Simulation summary

r2SCAN+rVV10 gives Ba4SnI4 (#12) an elastic constant (C46) of -1.7 GPa.
r2SCAN gives TaNbS (#129) an elastic constant (C11) of 278 GPa, an elastic constant (C12) of 134 GPa, an elastic constant (C13) of 29.3 GPa, an elastic constant (C33) of 67.2 GPa, an elastic constant (C44) of 39.4 GPa and an elastic constant (C66) of 132 GPa.
r2SCAN predicts that Ag2P7 (#12) has an elastic constant (C44) of 28.9 GPa, an elastic constant (C55) of 38.0 GPa, an elastic constant (C66) of 35.5 GPa, an elastic constant (C15) of 15.4 GPa, an elastic constant (C25) of -5.6 GPa and an elastic constant (C35) of 16.2 GPa.
r2SCAN gives Pt2Ag3Au4 (C2/m) an elastic constant (C44) of 50.6 GPa, an elastic constant (C55) of 59.0 GPa, an elastic constant (C66) of 40.7 GPa, an elastic constant (C15) of -5.2 GPa, an elastic constant (C25) of 3.0 GPa and an elastic constant (C35) of -5.4 GPa.
r2SCAN gives ordered Ga0.25Al0.75N (#31) an elastic constant (C44) of 114 GPa, an elastic constant (C55) of 115 GPa and an elastic constant (C66) of 129 GPa.
r2SCAN predicts that Sc5HfN5 (#12) has an elastic constant (C44) of 147 GPa, an elastic constant (C55) of 138 GPa, an elastic constant (C66) of 148 GPa, an elastic constant (C15) of 3.3 GPa, an elastic constant (C25) of 0.2 GPa and an elastic constant (C35) of -2.7 GPa.
r2SCAN+rVV10 predicts that Y2I3 (C2/m) has an elastic constant (C46) of -1.1 GPa.
r2SCAN+U gives Co(VO)2(PO4)2 (#14) an elastic constant (C44) of 71.6 GPa, an elastic constant (C55) of 50.3 GPa, an elastic constant (C66) of 62.4 GPa, an elastic constant (C15) of 16.0 GPa, an elastic constant (C25) of -1.7 GPa and an elastic constant (C35) of 0.7 GPa.
r2SCAN gives Li5BiO5 (C2/m) an elastic constant (C11) of 142 GPa, an elastic constant (C12) of 54.5 GPa, an elastic constant (C13) of 34.3 GPa, an elastic constant (C22) of 206 GPa, an elastic constant (C23) of 44.0 GPa and an elastic constant (C33) of 200 GPa.
r2SCAN gives NaBaP3O9 (#19) an elastic constant (C44) of 27.6 GPa, an elastic constant (C55) of 20.8 GPa and an elastic constant (C66) of 29.4 GPa.
r2SCAN gives PbIn2S4 (#62) an elastic constant (C44) of 36.1 GPa, an elastic constant (C55) of 30.9 GPa and an elastic constant (C66) of 26.5 GPa.
r2SCAN gives ZnO (#61) an elastic constant (C44) of 34.1 GPa, an elastic constant (C55) of 37.7 GPa and an elastic constant (C66) of 39.6 GPa.
r2SCAN+rVV10 predicts that C12H13N3O3 (P-1) has an elastic constant (C45) of 0.4 GPa, an elastic constant (C46) of -1.0 GPa and an elastic constant (C56) of -0.5 GPa.
r2SCAN predicts that BiVO4 (#15) (remark: elastically unstable) has an elastic constant (C46) of -4.1 GPa.
r2SCAN predicts that HfAu4 (I4/m) has an elastic constant (C11) of 191 GPa, an elastic constant (C12) of 137 GPa, an elastic constant (C13) of 155 GPa, an elastic constant (C33) of 191 GPa, an elastic constant (C44) of 67.0 GPa and an elastic constant (C66) of 47.1 GPa.
r2SCAN+U gives Ti5O8 (#1) an elastic constant (C45) of 1.2 GPa, an elastic constant (C46) of 2.2 GPa and an elastic constant (C56) of -3.5 GPa.
r2SCAN predicts that Hg2CdO2(SeO4) (#2) has an elastic constant (C24) of -2.5 GPa, an elastic constant (C25) of 0.9 GPa, an elastic constant (C26) of -0.4 GPa, an elastic constant (C34) of -2.9 GPa, an elastic constant (C35) of 1.6 GPa and an elastic constant (C36) of 5.3 GPa.
r2SCAN+U predicts that doubly ordered perovskite NaYNiWO6 has an elastic constant (C11) of 241 GPa, an elastic constant (C12) of 112 GPa, an elastic constant (C13) of 97.7 GPa, an elastic constant (C22) of 248 GPa, an elastic constant (C23) of 102 GPa and an elastic constant (C33) of 240 GPa.
r2SCAN gives Rb2WO4 (#12) an elastic constant (C44) of 6.2 GPa, an elastic constant (C55) of 5.9 GPa, an elastic constant (C66) of 8.9 GPa, an elastic constant (C15) of 0.9 GPa, an elastic constant (C25) of 2.0 GPa and an elastic constant (C35) of 2.4 GPa.
r2SCAN gives CoZn5 (#65) an elastic constant (C44) of 58.8 GPa, an elastic constant (C55) of 84.3 GPa and an elastic constant (C66) of 61.8 GPa.
r2SCAN predicts that Nb3GaC (#63) has an elastic constant (C11) of 290 GPa, an elastic constant (C12) of 193 GPa, an elastic constant (C13) of 158 GPa, an elastic constant (C22) of 269 GPa, an elastic constant (C23) of 122 GPa and an elastic constant (C33) of 385 GPa.
r2SCAN gives La6AsO12 (#148) an elastic constant (C15) of -0.4 GPa.
r2SCAN predicts that CaLa4Ag5 (P4/mmm) has an elastic constant (C11) of 67.3 GPa, an elastic constant (C12) of 38.7 GPa, an elastic constant (C13) of 40.9 GPa, an elastic constant (C33) of 72.9 GPa, an elastic constant (C44) of 21.7 GPa and an elastic constant (C66) of 24.2 GPa.
r2SCAN predicts that NiIr4 (#166) has an elastic constant (C11) of 653 GPa, an elastic constant (C12) of 211 GPa, an elastic constant (C13) of 169 GPa, an elastic constant (C33) of 619 GPa, an elastic constant (C44) of 175 GPa and an elastic constant (C14) of -39.0 GPa.
r2SCAN gives SrAs2O6 (#162) an elastic constant (C11) of 297 GPa, an elastic constant (C12) of 113 GPa, an elastic constant (C13) of 57.9 GPa, an elastic constant (C33) of 157 GPa, an elastic constant (C44) of 49.1 GPa and an elastic constant (C15) of 24.0 GPa.
r2SCAN+rVV10 predicts that C10H24Mn2O14 (#2) has an elastic constant (C44) of 7.9 GPa, an elastic constant (C55) of 13.2 GPa, an elastic constant (C66) of 14.0 GPa, an elastic constant (C14) of 4.0 GPa, an elastic constant (C15) of -14.6 GPa and an elastic constant (C16) of -3.9 GPa.
r2SCAN predicts that Ca2Ti2SnO8 (#12) has an elastic constant (C46) of -9.6 GPa.
r2SCAN gives V3Sb2 (#12) an elastic constant (C46) of -0.2 GPa.
r2SCAN+rVV10 gives FeMo2Te4 (#1) an elastic constant (C11) of 102 GPa, an elastic constant (C12) of 14.0 GPa, an elastic constant (C13) of 13.6 GPa, an elastic constant (C22) of 92.7 GPa, an elastic constant (C23) of 11.2 GPa and an elastic constant (C33) of 98.4 GPa.
r2SCAN gives TaRhAu (Imm2) an elastic constant (C11) of 251 GPa, an elastic constant (C12) of 252 GPa, an elastic constant (C13) of 140 GPa, an elastic constant (C22) of 316 GPa, an elastic constant (C23) of 177 GPa and an elastic constant (C33) of 341 GPa.
r2SCAN+rVV10 predicts that ordered W0.5Mo0.5Te1.5Se0.5 (#156) has an elastic constant (C11) of 149 GPa, an elastic constant (C12) of 32.4 GPa, an elastic constant (C13) of 11.5 GPa, an elastic constant (C33) of 45.6 GPa, an elastic constant (C44) of 17.9 GPa and an elastic constant (C14) of 0.0 GPa.
r2SCAN gives KYb(CO3)2 (#15) an elastic constant (C44) of 16.3 GPa, an elastic constant (C55) of 29.9 GPa, an elastic constant (C66) of 65.0 GPa, an elastic constant (C15) of 6.0 GPa, an elastic constant (C25) of -8.1 GPa and an elastic constant (C35) of 5.3 GPa.